ScTiSnN (P63mc) | PBEsol (remark: without LO-TO splitting) | top zone-centre optical mode: 538 cm^-1
MnRh2Si (I4/mmm) | PBEsol | V/N: 13 Å³ per atom